First-principles data

formula; space group; functional; shear modulus [GPa]; Young's modulus [GPa]; measured
orthorhombic ScNiSi; Pnma, No. 62; r²SCAN; 79; 199; -
KTlAu2Se4; P4/m; r2SCAN+rVV10; 13.7; 35.7; -
tetragonal LaNiRuSi₂; I-4m2, No. 119; r²SCAN; 78; 194; -
tetragonal CaBeGe; P4/nmm, No. 129; PBE; 43; 104; -
trigonal LuCuS₂; P3m1, No. 156; r²SCAN; 40; 103; -
orthorhombic Li₄La₃Sn₄; Immm, No. 71; r²SCAN; 35.5; 85.7; -
orthorhombic NaSbO₂(OH)₂; Pnc2, No. 30; r2SCAN+rVV10; 59; 146; -
inverse spinel magnesium orthotitanate; Imma, No. 74; r²SCAN; 79; 204; -
tetragonal Ti₅NbSb₂; P-4m2, No. 115; PBE; 20; 57; -
orthorhombic LaNiAl₂; Cmcm, No. 63; r²SCAN; 45; 115; -
rock-salt cesium fluoride; -; r2SCAN+rVV10; 11; 30; shear modulus = 9.61 GPa (NaCl structure, polycrystal, 298 K, Voigt-Reuss-Hill average of single-crystal constants, from single-crystal elastic constants), Young's modulus = 25.41 GPa (NaCl structure, polycrystal, 298 K, Voigt-Reuss-Hill average of single-crystal constants, from single-crystal elastic constants)
MgPd2Zn; I4/mmm; r²SCAN; 54; 143; -
hexagonal palladium silicide; -; PBE; 48.8; 134; -
monoclinic LiB₆S₃; C2/m, No. 12; PBE; 61; 154; -
Fe8Zn2C; Cmmm; r²SCAN; 46.9; 128; -
monoclinic Co₃FeO₄(OH)₄; Cm, No. 8; r²SCAN; 123; 301; -
titanite-type CaSi₂O₅; -; r²SCAN; 77; 202; -
AlF3; Cmmm; r²SCAN; 72.4; 179; -
rhombohedral AgSiAs; R3m, No. 160; r2SCAN+rVV10; 26; 69; -
shandite-type Co₃Sn₂S₂; -; PBE; 57; 143; -
rhombohedral Sr₂ZnSi; R3m, No. 160; r²SCAN; 18; 46; -
orthorhombic CsAgZrSe₃; Cmcm, No. 63; r²SCAN; 21; 52; -
rhombohedral tellurium trioxide; R-3c, No. 167; r²SCAN; 116; 259; -
orthorhombic Rb₂AuSb; Cmcm, No. 63; r2SCAN+rVV10; 7; 19; -